Calculated properties

Crystal & Case & Method & Remark & Result \\
\hline
clean (010)-oriented NiSi surface (Pnma convention, b shorter than a and c) & Cl atom (bonded to Zr) of intact adsorbed ZrCl4, adsorption density 0.89 nm⁻² & r2SCAN ΔSCF on r2SCAN+rVV10 geometries & its lab check passed, but had no case like this; the thin slab distorts; the surface is metastable, as it has a lower form; a bond of the surface opens & binding energy of the Cl 2p3/2 photoemission line (zero at the Fermi level, calibrated using one measured line) 198.19 eV \\
hydroxylated m-HfO$_2$($\bar{1}$11) slab with 2.3 singly coordinated and 2.3 bridge-bonded OH groups per nm² of surface & Cl atom (in Cl3Zr; bonded to Zr, and to Hf of the surface; Cl-Zr 2.53 Å, Cl-surface Hf 2.69 Å) of the adsorbed product of the step O-H* + ZrCl4 → O-ZrCl3* + HCl, adsorption density 0.76 nm⁻² & r2SCAN ΔSCF on r2SCAN+rVV10 geometries & its lab check passed, but had no case like this; the product may have lower forms & Cl 2p3/2 BE (vs. E$_{vac}$ of the adsorbate-free surface, one-point calibration to experiment) 203.87 eV \\
amorphous Al$_2$O$_3$ with 7.2 OH groups/nm² & Cl atom (bonded to Si; one of 2 alike) of intact adsorbed SiHCl3, adsorption density 0.90 nm⁻² & r2SCAN ΔSCF on r2SCAN+rVV10 geometries & its lab check passed, but had no case like this; one small patch, and a learned potential made the glass; the surface is metastable, as it has a lower form; at best metastable, as a reacted form is lower; a bond of the surface opens & Cl 2p3/2 BE (vs. E$_{vac}$ of the adsorbate-free surface, one-point calibration to experiment) 204.84 eV \\
bare C54-phase TiSi$_2$(001) & Cl atom (bonded to Si; Cl-Si 2.05 Å; one of 2 alike) of intact adsorbed Si2Cl6, adsorption density 0.64 nm⁻² & RPBE ΔSCF on r2SCAN+rVV10 geometries & its lab check passed, but had no case like this; the thin slab distorts; the surface is metastable, as it has a lower form; partly dissociated, with a bond stretched by over 18%; at best metastable, as a reacted form is lower; a bond of the surface opens; a charge-transfer final state, so the main line may lie higher & binding energy of the Cl 2p3/2 photoemission line (zero at the Fermi level, calibrated using one measured line) 199.82 eV \\